{"compound": "PrBi3Se6", "space_group": "#11", "method": "r2SCAN+rVV10, harmonic", "ω_min at cell-doubling q-points (r2SCAN, negative if imaginary) [1/cm]": 14, "largest vibrational wavenumber at the Brillouin-zone centre (r2SCAN, LO shift omitted) [1/cm]": 193, "lowest zone-center optical phonon frequency from r2SCAN (imaginary modes shown as negative) [1/cm]": 26, "mean vibrational frequency from the r²SCAN functional [1/cm]": 109, "zero-point vibrational energy (ZPVE) from the r2SCAN meta-GGA [meV/atom]": 20.2, "upper bound of the lowest-frequency phonon gap divided by its lower bound (r²SCAN including dispersion interactions, 1 without a gap)": 1}
{"compound": "Sc5GeTe5", "space_group": "#12", "method": "r2SCAN+rVV10, harmonic", "ω_min at cell-doubling q-points (r2SCAN, negative if imaginary) [1/cm]": 43, "largest vibrational wavenumber at the Brillouin-zone centre (r2SCAN, LO shift omitted) [1/cm]": 237, "lowest zone-center optical phonon frequency from r2SCAN (imaginary modes shown as negative) [1/cm]": 59, "mean vibrational frequency from the r²SCAN functional [1/cm]": 147, "zero-point vibrational energy (ZPVE) from the r2SCAN meta-GGA [meV/atom]": 27.4, "upper-to-lower edge frequency ratio of the lowest phonon band gap (r2SCAN, 1 if no gap)": 1}
{"compound": "Li3Zn2Sn4", "space_group": "#194", "method": "r2SCAN+rVV10, harmonic", "ω_min at cell-doubling q-points (r2SCAN, negative if imaginary) [1/cm]": 16, "largest vibrational wavenumber at the Brillouin-zone centre (r2SCAN, LO shift omitted) [1/cm]": 295, "lowest zone-center optical phonon frequency from r2SCAN (imaginary modes shown as negative) [1/cm]": 29, "mean vibrational frequency from the r²SCAN functional [1/cm]": 163, "zero-point vibrational energy (ZPVE) from the r2SCAN meta-GGA [meV/atom]": 30.2, "upper-to-lower edge frequency ratio of the lowest phonon band gap (r2SCAN, 1 if no gap)": 1.14}
{"compound": "Ag2GaBSe4", "space_group": "I-4", "method": "r2SCAN+rVV10, harmonic", "ω_min at cell-doubling q-points (r2SCAN, negative if imaginary) [1/cm]": 23, "largest vibrational wavenumber at the Brillouin-zone centre (r2SCAN, LO shift omitted) [1/cm]": 545, "lowest zone-center optical phonon frequency from r2SCAN (imaginary modes shown as negative) [1/cm]": 16, "maximum phonon energy ħω_max (r²SCAN) [1/cm]": 573}